DFT results

[HISS] interstitially incorporated N₂ molecule in amorphous indium-zinc oxide (In:Zn molar ratio of 1:1), averaged over sites adjacent to voids, EF at the CBM, relative to N₂ gas (remark: a learned potential made the glass; not checked against measurements; without dispersion): formation energy in charge state 0 = 1.66 eV
[optB88-vdW//rev-vdW-DF2] atomic H adsorbed on Al/Ni-terminated NiAl(110) precovered with 7.5 Cl per nm², 0.94 nm² cell (remark: the same calculation in rev-vdW-DF2 missed its lab check on clean surfaces): reaction energy of formation from gaseous H₂ = -0.30 eV, coverage-induced change in adsorption energy from the clean surface (positive if weaker) = -0.05 eV
[r²SCAN+rVV10//rev-vdW-DF2] cyclo[CCH(O)CCHCHCH]* on Mo(111) (remark: the same calculation in rev-vdW-DF2 missed its lab check): E_f [H₂O(g)/CH₄(g)/H₂(g) reference] = 5.65 eV
[DD-PBE0] chlorine interstitial defect in a-Ga-Zn-O, Ga/Zn = 2/1, at a site where it rests at charge -1 as a chloride ion, with Cl bonded to Zn at 2.48 Å, Zn at 2.56 Å, Ga at 2.70 Å, Zn at 2.77 Å, Fermi level at the conduction band minimum, against ½Cl2 (remark: a learned potential made the glass; not checked against measurements; one site in one model): formation energy in charge state -1 = -2.54 eV
[HSE06 hybrid DFT] oxygen vacancy near the interface of silicon (001) with Al₂O₃, 6.7 Å into the amorphous Al2O3 from interface 1, the upper (001) face of Si against Al2O3, at a site bonded to 3 Al, Fermi level at the VBM of Si, against O2 molecules (remark: one site in one model; not checked against measurements): defect formation energy in charge state 0 = 5.55 eV
[RPBE//rev-vdW-DF2] cyclo[C(CH3)(SiH2)CHCHCHCH] adsorbed on Sc/Si-terminated ScSi(010) (axes c < a < b) (remark: the same calculation in rev-vdW-DF2 missed its lab check; the program warned about an electronic state): E_f [CH₄(g)/SiH₄(g)/H₂(g) reference] = 6.86 eV
[r²SCAN+rVV10//rev-vdW-DF2] adsorption system SiH₂OC(CH₃)(CHC(CH₃)(O)) on ruthenium (101̄5) (remark: the same calculation in rev-vdW-DF2 missed its lab check; some starts fell apart, so it may be short-lived): formation energy referenced to gas-phase CH₄, H₂O, SiH₄ and H₂ = 0.76 eV
[HSE06 hybrid DFT] interstitial O in amorphous In-Ga oxide (In:Ga = 1:5), at a site where it rests at charge 0 as a peroxide ion, with O bonded to Ga at 1.88 Å, In at 2.13 Å, and O bonded to Ga at 1.96 Å, Ga at 1.98 Å, Fermi level at the conduction band minimum, against ½O2 (remark: a learned potential made the glass; not checked against measurements, and a related check on crystals missed; a single hole may be bound too weakly; one site in one model): formation energy in charge state -1 = -0.19 eV